{"formula": "FeMn3PtNi4", "sg": "#44", "xc": "MACE-MPA-0 (machine-learned potential)", "remark": "not the ground state", "incompressibility [GPa]": 136}